At the DD-r2SCAN level, a defect pair of a boron dopant on a silicon site and a hydrogen interstitial defect in alpha-quartz silica (total magnetic moment 1 μB for q = +1 and 0 μB for q = 0) (remark: such values missed their lab check) shows a vertical emission energy for radiative electron capture at charge state +1 of 6.50 eV, a vertical defect-to-conduction-band transition energy, initial charge 0 of 10.54 eV and a Franck-Condon photoionization energy for hole release from charge +1 of 4.08 eV.

According to DFT-HSE06, substitutional titanium in Ge (germanium) (total magnetic moment 0 μB for q = 0 and 1 μB for q = -1) (remark: such energies were too low in their lab check) has a vertical emission energy for radiative electron capture at charge state 0 of 0.38 eV, a vertical defect-to-conduction-band transition energy, initial charge -1 of 0.45 eV, a vertical emission energy for radiative capture of a hole by the defect in charge state -1 of 0.34 eV and a Franck-Condon photoionization energy for hole release from charge 0 of 0.41 eV.

At the DFT-HSE06 level, Be on Al's site next to a vacancy of Al in wurtzite AlN in P63mc (net spin 0 μB at charge -2 and 1 μB at charge -3) (remark: the spin is unsure; may be a broken-symmetry spin state; the pair isn't bound at some charges; such energies were too low in their lab check) shows a vertical emission energy for radiative electron capture at charge state -2 of 1.97 eV, a vertical defect-to-conduction-band transition energy, initial charge -3 of 3.48 eV, a vertical emission energy for radiative capture of a hole by the defect in charge state -3 of 2.11 eV and a Franck-Condon photoionization energy for hole release from charge -2 of 3.62 eV.

At the DFT-HSE06 level, a carbon interstitial defect in m-hafnium oxide (net spin moment: 0 μB for charge 0, 1 μB for charge -1, metastable defect configuration for charge -1) (remark: one charge is never the lowest (negative U); the host also self-traps holes; such energies were too low in their lab check) shows a vertical emission energy for radiative capture of a hole by the defect in charge state -1 of 2.50 eV.

According to HISS, Te on O's site in monoclinic ZrO2 in P21/c (on the O site with 4 Zr neighbours at a mean 2.21 Å, net spin 0 μB at charge +4 and 1 μB at charge +3) (remark: it has rearranged away from the named sites; one charge is never the lowest (negative U); an unsure charge correction; the host also self-traps holes; such values missed their lab check) has a vertical emission energy for radiative capture of a hole by the defect in charge state +3 of 2.00 eV and a Franck-Condon photoionization energy for hole release from charge +4 of 5.09 eV.

According to DD-r2SCAN, a calcium dopant on an aluminum site in corundum (alumina) (total magnetic moment 3 μB for q = +2 and 2 μB for q = +1) (remark: the spin is unsure; such values missed their lab check) has a vertical emission energy for radiative electron capture at charge state +2 of 6.97 eV and a Franck-Condon photoionization energy for hole release from charge +2 of 3.18 eV.

According to HISS, an arsenic dopant on a nitrogen site in β-silicon nitride (on N bonded to 3 Si at 1.73 Å on average, magnetization 0 μB per cell at charge +2 and 1 μB per cell at charge +1) (remark: one charge is never the lowest (negative U); such values missed their lab check) has a vertical emission energy for radiative electron capture at charge state +2 of 2.44 eV, a vertical defect-to-conduction-band transition energy, initial charge +1 of 5.90 eV, a vertical emission energy for radiative capture of a hole by the defect in charge state +1 of 0.72 eV and a Franck-Condon photoionization energy for hole release from charge +2 of 4.18 eV.

According to DFT-r2SCAN, interstitial Ir in wurtzite GaN in P63mc (net spin 1 μB at charge +2 and 0 μB at charge +1) (remark: one charge is never the lowest (negative U); such energies were too low in their lab check) has a vertical emission energy for radiative electron capture at charge state +2 of 1.30 eV and a Franck-Condon photoionization energy for hole release from charge +2 of 1.06 eV.

According to DD-r2SCAN, a molybdenum interstitial defect in Si (silicon) (total magnetic moment 1 μB for q = +1 and 0 μB for q = 0) (remark: such values missed their lab check) has a vertical emission energy for radiative electron capture at charge state +1 of 0.79 eV, a vertical defect-to-conduction-band transition energy, initial charge 0 of 0.95 eV, a vertical emission energy for radiative capture of a hole by the defect in charge state 0 of 0.20 eV and a Franck-Condon photoionization energy for hole release from charge +1 of 0.36 eV.

According to HISS, an osmium dopant on a silicon site in 4H-silicon carbide in P6_3mc, no. 186 (cubic-like Si lattice site (k), N↑ − N↓ = 1 at charge +1 and 0 at charge 0 (moments in μB), local-minimum but not lowest-energy structure at charge 0) (remark: such values missed their lab check) has a vertical emission energy for radiative electron capture at charge state +1 of 2.08 eV, a vertical defect-to-conduction-band transition energy, initial charge 0 of 2.62 eV, a vertical emission energy for radiative capture of a hole by the defect in charge state 0 of 1.06 eV and a Franck-Condon photoionization energy for hole release from charge +1 of 1.60 eV.

At the DFT-HSE06 level, a sulfur dopant on an oxygen site in InGaZnO4 (IGZO) in P2/m, no. 10 (cation-ordered structure, O site coordinated by 1 Ga + 3 In, average distance 2.15 Å, total magnetic moment 1 μB for q = +5 and 0 μB for q = +4, metastable configuration for q = +4) (remark: it has rearranged away from the named sites; one charge is never the lowest (negative U); an unsure charge correction; such energies were too low in their lab check) shows a vertical emission energy for radiative electron capture at charge state +5 of 1.11 eV and a Franck-Condon photoionization energy for hole release from charge +5 of 1.91 eV.

According to DD-r2SCAN, a copper dopant on a hafnium site in ordered Hf0.5Zr0.5O2 in Pc, no. 7 (net spin moment: 3 μB for charge +2, 4 μB for charge +1, metastable defect configuration for charge +2) (remark: the same atoms are lower as another defect; may be a broken-symmetry spin state; one charge is never the lowest (negative U); the spin is unsure; such values missed their lab check) has a vertical emission energy for radiative electron capture at charge state +2 of 4.24 eV.

At the DD-r2SCAN level, a carbon dopant on an oxygen site in monoclinic gallium oxide (3-coordinate O site, mean O–Ga bond length 1.91 Å, spin-only moments 0 μB (charge +4) and 1 μB (charge +3), charge +4 in a higher-lying local minimum) (remark: it has rearranged away from the named sites; one charge is never the lowest (negative U); an unsure charge correction; such values missed their lab check) shows a vertical emission energy for radiative electron capture at charge state +4 of 1.09 eV and a vertical defect-to-conduction-band transition energy, initial charge +3 of 4.35 eV.

At the DFT-r2SCAN level, a hafnium monovacancy in hafnon (hafnium silicate) (total magnetic moment 0 μB for q = 0 and 1 μB for q = -1) (remark: one charge is never the lowest (negative U); such energies were too low in their lab check) shows a vertical emission energy for radiative electron capture at charge state 0 of 1.06 eV and a Franck-Condon photoionization energy for hole release from charge 0 of 4.93 eV.

At the DFT-r2SCAN level, an indium monovacancy in bixbyite indium oxide (6-coordinate In site, mean In–O bond length 2.18 Å, spin-only moments 1 μB (charge -2) and 0 μB (charge -3), charge -2 in a higher-lying local minimum) (remark: one charge is never the lowest (negative U); such energies were too low in their lab check) shows a vertical emission energy for radiative electron capture at charge state -2 of 0.14 eV and a vertical defect-to-conduction-band transition energy, initial charge -3 of 0.90 eV.